{"formula": "polar Pca2₁ orthorhombic HfO2", "case": "coherently strained (101) film, -3% biaxial, single ferroelectric domain, 1-axis long, 3-axis parallel to the fluorite-referenced polarization", "xc": "DFT (LDA)", "remark": "not checked against measurements", "C44 [GPa]": 104, "C55 [GPa]": 113, "C66 [GPa]": 161}
{"formula": "amorphous SiO2 with a surface OH concentration of 4.1 × 10¹⁴ cm⁻²", "case": "etch step (*O)Si(OH)3 + H2O(g) + H2O(g) → *OH + H2O(g) + Si(OH)4(g) (H2O breaking the last Si-O back bond, with a second H2O as the proton's relay; once the site has reacted with 2 H2O), Si site with initial Si-O bond lengths of 1.61, 1.61, 1.63 and 1.65 Å, cleavage of the 1.63 Å bond, 1.45 nm² surface cell", "xc": "transition-state theory on HSE06-D3(BJ)//r2SCAN+rVV10", "remark": "r2SCAN+rVV10 missed its lab check on barriers; a higher saddle may lie on the way; one patch of a glass that a learned potential made; one site of one small amorphous model; the products lie above the transition state; the surface is metastable, as it has a lower form", "log10 of the forward rate constant (s⁻¹) at 25 °C, starting from the adsorbed reactant": -17.3, "log10 of the forward rate constant (s⁻¹) at 250 °C, starting from the adsorbed reactant": -5.6, "log10 of the forward rate constant (s⁻¹) at 600 °C, starting from the adsorbed reactant": 0.6}
{"formula": "B and Lu co-doped wurtzite AlN (4.17% and 4.17% of cation sites, respectively)", "case": "unstressed, disorder represented by a single Al44B2Lu2N48 quasirandom cell", "xc": "DFT-PBEsol", "longitudinal wave velocity along the c axis at constant electric displacement [km s⁻¹]": 10.00}
{"formula": "one adsorbed nickel atom on the (110) surface of Ni", "xc": "RPBE", "nearest-neighbor Ni distance at the saddle point of the minimum-barrier hop [Å]": 2.27, "vertical distance above the clean surface's outermost atom at the saddle of the minimum-barrier hop [Å]": 1.11, "Bader charge at the transition state of the lowest-barrier hop [e]": 0.02, "magnitude of the adatom's Hirshfeld spin moment at the transition state of the lowest-barrier hop [μ_B]": 0.90}
{"formula": "gas-phase reaction AlHCl2 → AlCl + HCl", "xc": "RPBE//PBE0-D3(BJ)", "remark": "the same calculation in ωB97M-V missed its lab check", "ΔH_r(T = 298 K) [kJ/mol]": 188.0}
{"formula": "nitrogen vacancy near the Si3N4/Si(111) interface", "case": "3-coordinated site (all Si) in amorphous Si3N4, 5.1 Å away from interface 2", "xc": "DFT-HSE06", "remark": "one site in one model; one charge is only metastable; not converged with the cell's size; this method missed its lab check; includes rebonding", "ΔQ (+1/0) [amu^½ Å]": 6.4}
{"formula": "freestanding (010)-oriented Hf0.5Zr0.5O2 thin film 2 cation layers thick, cut from the ferroelectric orthorhombic Pca2_1 phase", "case": "c-axis polarization, plane-by-plane Hf/Zr alternation, top and bottom each with 2 × (2 F in place of one O) per 27 Å² cell", "xc": "r2SCAN+rVV10", "remark": "the same calculation in HSE06 missed its lab check; it may have no barrier to the lower form; only metastable; the k-mesh can miss a band edge", "ionization energy (IE) from the bulk VBM to the mean vacuum level of the two faces [eV]": 9.95}
{"formula": "gaseous ReCp(CO)2(PMe3)", "xc": "PBE0-D3(BJ)", "shortest center-to-ligand Re-C distance [Å]": 1.888, "upper end of the range of central Re to ligand C distances [Å]": 2.310, "coordination bond length Re-P, central atom to ligand [Å]": 2.314, "q_IAO of the central Re [e]": 0.40, "central-atom Re charge from Bader charge analysis [e]": 1.01}
{"formula": "amorphous InGaZnO4 (cooled at 3 K/ps)", "case": "In atom (bonded to 6 O; 3.90 Å from the defect) (the lower in coupling of 2 such) at an O vacancy holding one H (charge -1; as H on metal; the missing O was bonded to 1 In, 1 Ga and 1 Zn; nearest metals In at 1.7 Å, Ga at 1.8 Å, Zn at 2.1 Å, Zn at 2.8 Å and Ga at 3.1 Å)", "xc": "LAK on r2SCAN geometries", "remark": "such values missed their lab check, which had only other elements; a learned potential made the glass; metals trap two of the electrons, and in HSE06 such forms are almost never as stable as charge +1", "nuclear quadrupole interaction constant C_Q(¹¹⁵In) [MHz]": 150}
{"formula": "amorphous TiO2 with 4.1 OH per nm²", "case": "acetylacetone (enol) adsorbed, 1.46 nm² cell", "xc": "r2SCAN+rVV10", "remark": "one patch of a glass that a learned potential made", "supercell dipole moment change due to adsorption, positive when the positive end points to the vacuum [e Å]": 0.71, "ZPE correction to E_ads [eV]": 0.03, "adsorption entropy ΔS_ads at 250 °C and 1 bar, harmonic approximation [J/(mol K)]": -198}
{"formula": "bare Cu(111) vs. methylated a-SiO2 as a SiOCH model (2.8 nm⁻² Si-CH3, 1.4 nm⁻² OH)", "case": "initial uptake of pentakis(dimethylamido)tantalum after the inhibitor bis(dimethylamino)dimethylsilane (100 Pa; a full layer wherever it stays), precursor partial pressure 10 Pa", "xc": "transition-state theory on optB88-vdW//r2SCAN+rVV10 (no better than guessing on published processes)", "remark": "r2SCAN+rVV10 missed its lab check on sticking probabilities; first steps on ideal surfaces, not a film's selectivity; one patch of a glass that a learned potential made; the slab may have a lower form; this approach missed its lab check on selectivity; uptake on Cu(111) may be too high; uptake on SiOCH is rough", "log10 of the relative uptake rate on Cu(111) versus SiOCH at 150 °C": 6.6, "log10 of the relative uptake rate on Cu(111) versus SiOCH at 250 °C": 6.3, "log10 of the relative uptake rate on Cu(111) versus SiOCH at 350 °C": 5.8}
{"formula": "gas-phase ion-pair formation e⁻ + AlMeI2 → AlMeI⁺ + I⁻ + e⁻", "xc": "B2GP-PLYP-D3(BJ)//ωB97X-D3(BJ)", "remark": "not checked against measurements", "0 K thermochemical threshold energy [eV]": 7.26}
{"formula": "the aqueous cleavage of the Si-O bond of Si(OSiH3)3-OH (a cluster model of SiO2) by OH⁻", "case": "3 further explicit waters, etchant at 1 mol/L, associative path", "xc": "ωB97M-V/SMD//B3LYP-D4", "remark": "this method missed its lab check; the change with temperature is unreliable", "Δ‡G at 80 °C (greatest increase from the reactants or any preceding local minimum) [kJ/mol]": 74.0, "common logarithm of the transition-state theory (TST) rate per bond per second in 1 molar etchant at 80 °C": 1.9}
{"formula": "gas-phase electron-impact dissociative ionization V(O)H2 + e⁻ → O⁺ + VH2 + 2e⁻", "xc": "B2GP-PLYP-D3(BJ)//ωB97X-D3(BJ)", "remark": "not checked against measurements", "0 K thermochemical threshold energy [eV]": 20.27}
{"formula": "the gas-phase ion-pair formation e⁻ + Ir(MeCp)2 → Ir(MeCp)⁺ + MeCp⁻ + e⁻", "xc": "B2GP-PLYP-D3(BJ)//ωB97X-D3(BJ)", "remark": "not checked against measurements", "0 K thermochemical threshold energy [eV]": 9.45}
{"formula": "Ru35Al65 (amorphous)", "case": "quenched from the melt", "xc": "r2SCAN on PBEsol geometries", "remark": "one sample is partly crystalline; a learned potential made the glass", "total DOS per atom at the Fermi energy [states/(eV atom)]": 0.35}
{"formula": "product complex of the gas-phase ligand exchange Cu(acac)2 + AlH3 → CuH(acac) + AlH2(acac)", "case": "doublet; acac: acetylacetonate", "xc": "PW6B95-D3(BJ)//ωB97X-D3(BJ)", "remark": "not checked against measurements", "ΔH(298 K) relative to separated reactants [kJ/mol]": -211.5}
{"formula": "gas-phase reaction Ti(vinyl)Cl3 → TiCl3 + vinyl", "xc": "PBE0-D3(BJ)", "Ti-C bond length to the leaving ligand in the reactant [Å]": 2.012, "overall Wiberg-Mayer bond order between the leaving ligand and the rest of the complex": 0.93, "relaxed stretching force constant of the bond being broken [N/m]": 231, "total Bader charge of the departing ligand in the reactant complex [e]": -0.35, "D_e to unrelaxed fragments [kJ/mol]": 286}
{"formula": "CoAl", "sg": "Pm-3m", "case": "free-standing 0.2 nm thick (110) film, 1 atomic layer", "xc": "r2SCAN on rescaled PBEsol geometries", "g(E_F), electronic density of states per atom at the Fermi level [states/(eV atom)]": 0.324}
{"formula": "HF-induced splitting of the Si–N bond in a water-solvated silicon nitride cluster (Si(NH2)2F-NHSiH3)", "case": "4 extra explicit H2O, [etchant] = 1 M, associative alternative to the lowest pathway found", "xc": "ωB97M-V/C-PCM//B3LYP-D4", "remark": "this method missed its lab check; ωB97M-V's Si-N barriers are far below those from measured etch rates", "Δ‡G at 25 °C (greatest increase from the reactants or any preceding local minimum) [kJ/mol]": 75.3}
{"formula": "CaCdGe", "sg": "P-62m", "case": "r2SCAN-optimized geometry", "xc": "HSE06 + Boltzmann transport with a constant mean free path", "remark": "the same calculation in r2SCAN missed its lab check; its Fermi surface is small, so slight doping could change this greatly; this method found a gap on its coarse mesh, which may be false; a component's sign depends on the scattering that is assumed", "ordinary R_H at 295 K (H ∥ a, low-field limit, negative if electron-like) [×10⁻¹⁰ m³/C]": 70.6, "ordinary Hall resistivity per unit field ρ_H/B at 295 K for weak B along c (negative for electron-like conduction) [×10⁻¹⁰ m³/C]": -338, "ordinary Hall effect (OHE) coefficient averaged over orientations at 295 K (weak field, negative for electrons) [×10⁻¹⁰ m³/C]": -65.5}
{"formula": "free-standing ZrO2(111) (cubic P-43m parent phase, thickness of 5 cation layers)", "case": "at -1.5% biaxial strain, bare, held to its symmetry", "xc": "one-shot HSE06 on r2SCAN+rVV10 orbitals and geometries", "remark": "not checked against measurements; keeps its phase only while its symmetry is held", "specific surface energy (mean of both faces, relative to the equally strained crystal) [J m-2]": 0.96, "formation energy from unstrained monoclinic (P21/c) bulk [meV per cation]": 398.0}
{"formula": "a-In–Ga–Zn–O with cation ratio In:Ga:Zn = 5:1:3", "case": "Zn atom (bonded to 5 O; to 4 O without the defect; 2.12 Å from the defect) at an O vacancy (charge +2; the missing O was bonded to 3 In and 1 Zn; nearest metals Zn at 2.1 Å, In at 2.5 Å, In at 2.8 Å, In at 2.9 Å and Zn at 3.2 Å)", "xc": "DFT-r2SCAN", "remark": "such values missed their lab check; a learned potential made the glass; includes a lasting rearrangement of the glass; the sign means little, as η is near 1", "zinc-67 quadrupolar coupling C_Q [MHz]": -14.8, "quadrupolar asymmetry parameter η_Q": 0.91}
{"formula": "a-In–Ga–Zn–O with cation ratio In:Ga:Zn = 1:2:1", "case": "O atom (bonded to 1 In, 2 Ga and 1 Zn; 3.92 Å from the defect) at interstitial H (charge +1; as a hydroxyl; nearest metals Zn at 2.5 Å, Zn at 2.5 Å, Zn at 2.5 Å, Ga at 3.2 Å and Ga at 3.2 Å)", "xc": "HSE06 on r2SCAN geometries", "remark": "such values missed their lab check; a learned potential made the glass", "C_Q (e²qQ/h) of ¹⁷O [MHz]": 2.72}
{"formula": "breaking of the Hf-O bond in a cluster model of HfO2, Hf(OH)2F-OHf(OH)3, on reaction with H3PO4 in the aqueous phase", "case": "3 extra explicit H2O, [etchant] = 1 M, incoming ligand coordinates to the metal first", "xc": "ωB97M-V/SMD//B3LYP-D4", "remark": "this method missed its lab check; the change with temperature is unreliable; the metal has fewer neighbors than in many solids, so may react far more easily than its film; the metal may hold too few waters; ωB97M-V's barriers on metals are below measured ones; forms with a further bridge, which can be much lower, were left out", "Δ‡G at 80 °C (greatest increase from the reactants or any preceding local minimum) [kJ/mol]": 73.0, "common logarithm of the transition-state theory (TST) rate per bond per second in 1 molar etchant at 80 °C": 2.1, "Δ‡G at 160 °C (greatest increase from the reactants or any preceding local minimum) [kJ/mol]": 72.8, "common logarithm of the transition-state theory (TST) rate per bond per second in 1 molar etchant at 160 °C": 4.2}
{"formula": "Si", "case": "Ge in an interstitial position, spin magnetic moments of 1 and 0 μB in charge states +1 and 0, respectively, metastable in charge state 0", "xc": "HISS", "remark": "one charge is never the lowest (negative U); such values missed their lab check", "vertical photoluminescence energy for electron capture at charge +1 [eV]": 0.15, "vertical absorption energy for exciting an electron from the defect at charge 0 to the conduction band [eV]": 0.90, "vertical PL energy, valence band hole captured by the defect at q = 0 [eV]": 0.52, "vertical photoionization energy for hole emission from charge state +1 [eV]": 1.27}
{"formula": "reactant-side complex (gas-phase ligand exchange, MoO2F2 + AlI3 → MoO2FI + AlFI2)", "case": "singlet state", "xc": "PW6B95-D3(BJ)//ωB97X-D3(BJ)", "remark": "not checked against measurements", "ΔH(298 K) relative to separated reactants [kJ/mol]": -99.8}
{"formula": "cuprostibite (Cu2Sb)", "xc": "DFT-r2SCAN", "remark": "not checked against measurements", "λ_e-ph": 0.315, "electron–phonon transport coupling parameter λ_tr for current along a": 0.361, "λ_tr along the c axis": 0.308, "logarithmic average phonon frequency ω_log [meV]": 11.4}
{"formula": "the gas-phase dissociative ionization e⁻ + MnH(CO)5 → Mn(CO)5 + H⁺ + 2 e⁻", "xc": "B2GP-PLYP-D3(BJ)//ωB97X-D3(BJ)", "remark": "not checked against measurements", "0 K thermochemical threshold energy [eV]": 16.12}
{"formula": "clean NiSi(010) facet (space group No. 62 in the Pnma setting, shortest lattice vector b)", "case": "full inhibitor layer of butanethiol (bound by BuSH → C4H9S* + H*), inhibitor coverage 4.4 nm⁻² (molecules), 1.13 nm² cell", "xc": "RPBE//r2SCAN+rVV10", "remark": "r2SCAN+rVV10 missed its lab check on layers' densities and losses; the slab has a lower form", "average ΔE of reaction per molecule [eV]": -0.37, "ΔE for re-adding the most weakly bound molecule to the layer [eV]": 0.03}
{"formula": "amorphous SiO2/amorphous InGaZnO4 heterostructure", "case": "O atom (bonded to 2 Si at 1.62 Å with an angle of 123°; 5.8 Å into the amorphous SiO2 from the interface) in a stack", "xc": "HSE06 ΔSCF", "remark": "atoms' shifts narrowly missed their lab check; one small model of the interface; includes this model's interface dipole", "O 1s BE shift (reference: mean peak position inside the amorphous InGaZnO4 film) [eV]": 1.53}
{"formula": "single gas-phase pair of neutral Mo and Os atoms", "case": "zero of energy at infinitely separated atoms, lowest electronic state obtained", "xc": "scalar-relativistic LDA", "remark": "not checked against measurements; lacks spin-orbit coupling, which matters here", "E_int at R = 1.1 Å [eV]": 131.1, "E_int at R = 1.2 Å [eV]": 76.40, "E_int at R = 1.3 Å [eV]": 42.49, "E_int at R = 1.4 Å [eV]": 21.66, "E_int at R = 1.5 Å [eV]": 9.031, "E_int at R = 1.6 Å [eV]": 1.556}